Simulation summary

DFT-r2SCAN run on Pb₂SrCs₂Se₄ in C2/m, no. 12, (100) facet, 8.3 Å film finished: E_vac − E_VBM = 4.5 eV
HISS run on CrMgRbBr₆ in P312, no. 149, (112̄0) facet, 10.0 Å film finished: E_vac − E_VBM = 7.8 eV
MGGAC run on Hf2S3Se in P21/m, sheet, 1 layer (remark: doubtful) finished: E_vac − E_VBM = 6.8 eV
r2SCAN+D3(BJ) run on ordered As₂S₁.₅Te₁.₅, Se substitutional on Te (6-fold site) in a sheet, 1 in 6 (remark: doubtful) finished: E_vac − E_VBM = 6.0 eV
DFT-r2SCAN run on YHOS in P2₁/m, no. 11, (010) facet, 7.7 Å film finished: E_vac − E_VBM = 5.2 eV
DFT (LDA) run on CuPt-ordered InP₀.₅As₀.₅ in R3m, no. 160, (112̄0) facet, 8.5 Å film finished: E_vac − E_VBM = 5.3 eV
DFT-PBEsol run on PbHfCa₂O₆ in P2₁/c, no. 14, (010) facet, 11.6 Å film finished: E_vac − E_VBM = 6.2 eV
DFT-PBEsol run on In4S2Se3Te, sheet (remark: doubtful) finished: E_vac − E_VBM = 5.8 eV